Q: What does DFT-LDA give for monolayer AlGaSSe2 in the α-In2Se3 structure (bottom to top: Se-Al-S-Ga-Se) (relative to the polar form with its fourfold metal at the bottom, polarity-reversed form, own relaxed lattice) (remark: not checked against measurements)?
A: The energy relative to the polar form is -390.10 meV per 5-atom cell.

Task: estimate the r2SCAN+rVV10 result for monolayer GaInSe2Te in the α-In2Se3 structure (bottom to top: Se-Ga-Te-In-Se) (relative to the polar form with its fourfold metal at the bottom, polarity-reversed form, own relaxed lattice) (remark: not checked against measurements; rough, as the gap is nearly or fully closed; the gap closes away from the polar form, so it's sensitive to the k-mesh).
Answer: energy relative to the polar form 281.18 meV per 5-atom cell